First-principles data

Compound	Symmetry	Method	Remark	HfZrO4–HfZrS4 mixing energy (Cmmm endmembers as reference) [meV per atom]
ZrHfS3O	Amm2	TPSS	doubtful: it includes the strain energy of another functional's geometry	50.53
ZrHfS2O2	Cmmm	TPSS	doubtful: it includes the strain energy of another functional's geometry	95.31